Calculated properties

KYMnS3 (space group Cmcm) by r2SCAN+rVV10 => ΔE to next VB (same spin) 0.00 eV
KLiTcBr6 (space group P-31c) by r2SCAN+rVV10 => ΔE to next VB (same spin) 0.00 eV
MgMn2P2O8 (space group P-1) by r2SCAN+U => ΔE to next VB (same spin) 0.20 eV
Cs2VCl4F2 (space group C2/m) by r2SCAN+U+rVV10 => ΔE to next VB (same spin) 0.14 eV
MnCuLa2Sr2O8 (space group C2/m) by r2SCAN+U => ΔE to next VB (same spin) 0.11 eV
CaMn2F6 (space group P42/mnm) by r2SCAN+U => ΔE to next VB (same spin) 0.00 eV
MnCm6Si2S14 (space group P3) by DFT-r2SCAN => ΔE to next VB (same spin) 0.00 eV
WRb2CsCl8 (space group P-1) by r2SCAN+U+rVV10 => ΔE to next VB (same spin) 0.00 eV
IrBaK2O5 (space group Immm) by DFT-r2SCAN => ΔE to next VB (same spin) 0.15 eV
Mn2Mg11O13 (space group Immm) by r2SCAN+U => ΔE to next VB (same spin) 0.00 eV
MgCu2O3 (space group Pmmn) by DFT-r2SCAN => ΔE to next VB (same spin) 0.00 eV
NiCaP2O7 (space group P-1) by r2SCAN+U => ΔE to next VB (same spin) 0.01 eV
PdMnBi2O6 (space group R3) by r2SCAN+U => ΔE to next VB (same spin) 0.08 eV
CoBa3Sb2O9 (space group P-3m1) by r2SCAN+U => ΔE to next VB (same spin) 0.03 eV
Ca2YRuO6 (space group Pc) by DFT-r2SCAN => ΔE to next VB (same spin) 0.00 eV
BiK2F8 (space group C2/m) by DFT-r2SCAN => ΔE to next VB (same spin) 0.22 eV, energy offset to the valence-band maximum of the other spin channel 0.47 eV
PuSrCs2O4 (space group P2/m) by DFT-r2SCAN => ΔE to next VB (same spin) 0.13 eV
KGd2AgS4 (space group Cmcm) by DFT-r2SCAN => ΔE to next VB (same spin) 0.07 eV
Sr3Cu3P4O16 (space group C2/c) by DFT-r2SCAN => ΔE to next VB (same spin) 0.00 eV
Tl3La3NpS8 (space group R-3m) by r2SCAN+rVV10 => ΔE to next VB (same spin) 0.00 eV
CrFeCs2S4 (space group Fddd) by r2SCAN+rVV10 => ΔE to next VB (same spin) 0.34 eV
RuBr3Cl (space group Cmcm) by r2SCAN+rVV10 => ΔE to next VB (same spin) 0.00 eV
Fe2KCsCl8 (space group C2/m) by r2SCAN+U+rVV10 => ΔE to next VB (same spin) 0.04 eV
NiCl2·2H2O (space group C2/m) by r2SCAN+U+rVV10 => ΔE to next VB (same spin) 0.41 eV